Computed values

Calculations on InRu3Y4 (P4/mmm) with HSE yield a calculated band gap of 0.0 eV.

Calculations on Pt2Se3Te3Zr (P3m1) with HSE06+D3(BJ) yield a formation energy of -0.7 eV per atom.

With HSE06+D3(BJ), we obtain for S3SeVW (P3m1) (remark: doubtful) a calculated band gap of 0.3 eV.

With r²SCAN, we obtain for AlGa3PSb3 (Cm) (+2% biaxial strain in the (010) plane, other dimensions held) a calculated smallest direct gap of 0.229 eV.

With revTPSS, we obtain for AlIn5P6 (P-4m2) a hole mass (harmonic mean over directions) of 0.184 m_e.

Calculations on Co2MgTa (P4/mmm) with LDA yield a density of states within about 0.2 eV of the Fermi level of 0.924 states/eV per atom, a mean Fermi velocity of 2.555 10⁵ m/s, a spin polarisation near the Fermi level of 1.50 % and a largest spin moment on one atom of 0.059 μB.

Calculations on Zn2Sn2Sb3P (C2) with PET-OMAD-S (machine-learned potential) yield a volume of 28 Å³ per atom.

With r²SCAN+SOC, we obtain for CsWBr6 (R-3m) (+4.5% biaxial strain in the (0001) plane) a volume of 38 Å³ per atom.

Calculations on Al4InRh5 (P4/mmm) with MACE-MPA-0 (machine-learned potential) (remark: without LO-TO splitting) yield a highest zone-center phonon frequency of 355 cm⁻¹.

With LDA, we obtain for AsGa4PSb2 (P-4m2) a bulk modulus of 65 GPa.

With GGA-PBEsol, we obtain for Mg5STe4 (I-4) a calculated band gap of 2.3 eV.

With GGA-PBEsol, we obtain for SSc2Te (R3m) (-2% biaxial strain in the (11-20) plane) (remark: without LO-TO splitting) a highest zone-center phonon frequency of 375 cm⁻¹.

Calculations on GaMgSc2 (Fm-3m) with BLYP yield a volume of 21 Å³ per atom.

With EAM (force field), we obtain for Ni2CuAl3 (Cmmm) (remark: without LO-TO splitting) a highest zone-center phonon frequency of 312 cm⁻¹.

Calculations on C2NbSi (P63mc) with HSE yield a calculated band gap of 0.0 eV.

With r²SCAN, we obtain for Al4BAs5 (R3m) (remark: without LO-TO splitting) a highest zone-center phonon frequency of 632 cm⁻¹.